{"compound": "MnCo₄Ni₃", "space_group": "P4̄m2, no. 115", "system": "uniaxial [001] strain of +1%", "method": "DFT-PBEsol", "mean transverse strain [%]": -0.360}
{"compound": "Fe₁₂Pt₃Pd", "space_group": "I4/mmm, no. 139", "system": "uniaxial [001] strain of +2%", "method": "DFT-PBEsol", "mean transverse strain [%]": -0.823}
{"compound": "PbSi₂C₂Sn", "space_group": "P3m1, no. 156", "system": "uniaxial [0001] strain of -2.4%", "method": "rev-vdW-DF2", "mean transverse strain [%]": 0.110}
{"compound": "rhombohedral perovskite LaAlO₃", "system": "uniaxial [112̄0] strain of +0.75%", "method": "DFT-PBEsol", "mean transverse strain [%]": -0.211}
{"compound": "ordered Mg₀.₅Hg₀.₅Se", "space_group": "P3m1, no. 156", "system": "uniaxial [11̄00] strain of -2.25%", "method": "DFT-PBEsol", "mean transverse strain [%]": 0.829}
{"compound": "MoReSn₂S₈", "space_group": "P3m1, no. 156", "system": "uniaxial [112̄0] strain of +2.4%", "method": "PBE+D3(BJ)", "mean transverse strain [%]": -0.650}
{"compound": "wurtzite CdSe", "space_group": "P6₃mc, no. 186", "system": "uniaxial [112̄0] strain of +1.5%", "method": "DFT (LDA)", "mean transverse strain [%]": -0.559}
{"compound": "MgCdZnO₃", "space_group": "P3m1, no. 156", "system": "uniaxial [0001] strain of +1.5%", "method": "DFT-PBE", "mean transverse strain [%]": -0.450}
{"compound": "BaPbOS", "space_group": "R3m, no. 160", "system": "uniaxial [0001] strain of +1%", "method": "DFT-PBE", "mean transverse strain [%]": -0.257}
{"compound": "Sn₂Ti₂SSe₇", "space_group": "P3m1, no. 156", "system": "uniaxial [112̄0] strain of +0.8%", "method": "rev-vdW-DF2", "mean transverse strain [%]": -0.222}
{"compound": "AlInGa2As4", "space_group": "P-4m2", "system": "-0.75% uniaxial strain along [110]", "method": "DFT-PBEsol", "mean transverse strain [%]": 0.253}
{"compound": "LaRhAs", "space_group": "I41md", "system": "+3% uniaxial strain along [110]", "method": "DFT-r2SCAN", "mean transverse strain [%]": -0.941}
{"compound": "Mn₃CuAs₂", "space_group": "P4mm, no. 99", "system": "uniaxial [110] strain of +2.4%", "method": "DFT-PBEsol", "mean transverse strain [%]": -0.615}
{"compound": "ordered Ge₀.₆₂₅Si₀.₃₇₅", "space_group": "P3m1, no. 156", "system": "uniaxial [11̄00] strain of +2.4%", "method": "DFT-PBEsol", "mean transverse strain [%]": -0.451}
{"compound": "tetragonal Ruddlesden–Popper La₄Ni₃O₁₀", "system": "uniaxial [001] strain of +0.5%", "method": "DFT-PBEsol", "mean transverse strain [%]": -0.149}
{"compound": "breathing pyrochlore CuGaCr₄S₈", "system": "uniaxial [111] strain of -1%", "method": "DFT-PBE", "remark": "doubtful", "mean transverse strain [%]": 0.231}
{"compound": "chalcopyrite CuAlS2", "space_group": "I-42d", "system": "-1% uniaxial strain along [001]", "method": "DFT-PBE", "mean transverse strain [%]": 0.391}
{"compound": "InGaO₃", "space_group": "Cm, no. 8", "system": "uniaxial [010] strain of -3.6%", "method": "DFT-PBE", "mean transverse strain [%]": 0.894}
{"compound": "SrTi₂B₂O₇", "space_group": "R32, no. 155", "system": "uniaxial [112̄0] strain of +3%", "method": "DFT-PBEsol", "mean transverse strain [%]": -1.241}
{"compound": "YSc₂InN₄", "space_group": "I4̄m2, no. 119", "system": "uniaxial [110] strain of +1.6%", "method": "DFT-PBEsol", "mean transverse strain [%]": -0.345}
{"compound": "hexagonal Na₃Sb", "space_group": "P6₃/mmc, no. 194", "system": "uniaxial [11̄00] strain of +1%", "method": "DFT-PBEsol", "mean transverse strain [%]": -0.205}
{"compound": "NbP", "space_group": "I41md", "system": "-1% uniaxial strain along [001]", "method": "DFT-PBEsol", "mean transverse strain [%]": 0.248}
{"compound": "Cu₂GaAlO₄", "space_group": "P3̄m1, no. 164", "system": "uniaxial [112̄0] strain of -1%", "method": "DFT-PBEsol", "mean transverse strain [%]": 0.201}
{"compound": "Ta₂MoCo₉", "space_group": "R3̄m, no. 166", "system": "uniaxial [0001] strain of -1.6%", "method": "DFT-PBEsol", "mean transverse strain [%]": 0.405}
{"compound": "LaLuO₃", "space_group": "P3m1, no. 156", "system": "uniaxial [0001] strain of +2%", "method": "DFT-PBEsol", "mean transverse strain [%]": -0.454}
{"compound": "CdHgS2", "space_group": "P-4m2", "system": "+1% uniaxial strain along [110]", "method": "DFT-PBEsol", "mean transverse strain [%]": -0.430}
{"compound": "Fe₂Mn", "space_group": "I4/mmm, no. 139", "system": "uniaxial [110] strain of -3%", "method": "DFT-PBEsol", "remark": "doubtful", "mean transverse strain [%]": 1.451}
{"compound": "YRu₂P₂", "space_group": "I4/mmm, no. 139", "system": "uniaxial [001] strain of -2%", "method": "DFT-r2SCAN", "mean transverse strain [%]": 0.405}
{"compound": "AlB₅N₆", "space_group": "P6̄2m, no. 189", "system": "uniaxial [11̄00] strain of -1.5%", "method": "PBE+D3(BJ)", "mean transverse strain [%]": 0.249}
{"compound": "MgCoTi2O6", "space_group": "R3", "system": "+1.2% uniaxial strain along [1-100]", "method": "DFT-PBE", "mean transverse strain [%]": -0.392}
{"compound": "wurtzite AlN", "space_group": "P6₃mc, no. 186", "system": "uniaxial [0001] strain of +1%", "method": "DFT-PBE", "mean transverse strain [%]": -0.186}
{"compound": "siderite (FeCO3)", "space_group": "R-3c", "system": "+1.5% uniaxial strain along [1-100]", "method": "DFT-r2SCAN", "mean transverse strain [%]": -0.560}